DFT results

compound	case	functional	remark	reaction energy (final less initial state) [eV]
As• defect bonded to one each of Al, Ga and In near the Al$_2$O$_3$/In$_{0.5}$Ga$_{0.5}$As(001) (As-terminated) interface	1.0 Å into the In0.5Ga0.5As from interface 2, the lower As-terminated (001) face of In0.5Ga0.5As against Al2O3, total charge 0, reaction: As• + H2O → As-OH + H	r²SCAN+rVV10	one path at one site in one model; the released atom ends up bonded, not free; an end point may not be fully relaxed; the path dips below its start; not checked against measurements	0.91
near-interface O vacancy in HfO2/Si(001)	6.5 Å into the amorphous HfO2 from interface 1, the upper (001) face of Si against HfO2, total charge 0, reaction: the O vacancy + H2 → 2 H on its cations	HISS	one path at one site in one model; the start was held apart, and is no minimum; the H2 is bound to the site; not checked against measurements	-2.20
Si• dangling bond, back-bonded to C, C and O, near the SiO2/3C-SiC(001) interface	0.8 Å into the 3C-SiC from interface 1, total charge 0, reaction: Si• + H2O → Si-OH + H	DFT-r2SCAN	one path at one site in one model; the bonds that change differ from those named; the products have a lower arrangement; not checked against measurements	1.70
intact Si–Si bond near the interface between SiO2 and relaxed Si0.25Ge0.75(001)	0.7 Å into the Si0.25Ge0.75 from interface 2, total charge 0, reaction: Si-Si + NH3 → Si-NH2 + H-Si	DFT-HSE06	one path at one site in one model; an end point may not be fully relaxed; the path dips below its start; not checked against measurements	-0.20
near-interface O vacancy in HfO2/GaN(0001)	4.8 Å into the amorphous HfO2 from interface 1, the Ga face, (0001), of GaN against HfO2, total charge +1, reaction: H in the O vacancy → the vacancy + H on a nearby anion	HISS	one path at one site in one model; not checked against measurements	2.17
near-interface N vacancy in Al2SiO5/GaN(0001)	0.8 Å into the GaN from interface 2, the N face, (000-1), of GaN against Al2SiO5, total charge +1, reaction: among the atoms of the N vacancy + H2, a step that breaks Ga-H and Si-H and forms Ga-H and Si-H	DFT-HSE06	one path at one site in one model; not checked against measurements	0.00
a Ge dangling bond (backed by two Ge and one O) near the interface of HfO2 on Ge(001)	0.4 Å into the Ge from interface 2, the lower (001) face of Ge against HfO2, total charge 0, reaction: among the atoms of Ge-H + HF, a step that breaks Ge-H, O-Hf, Hf-O, O-H and Hf-F and forms Ge-F, Hf-O and H-H	DFT-HSE06	one path at one site in one model; an end point may not be fully relaxed; may include a change elsewhere in the stack; the path dips below its start; not checked against measurements	1.15
a regular Si-O bond near the interface of orthorhombic HfO2(100) on amorphous SiO2	0.6 Å into the amorphous SiO2 from interface 1, total charge 0, reaction: among the atoms of Si-O + H2O, a step that breaks Hf-O, Hf-O and O-H and forms Hf-O and O-H	r²SCAN+rVV10	one path at one site in one model; not checked against measurements	1.51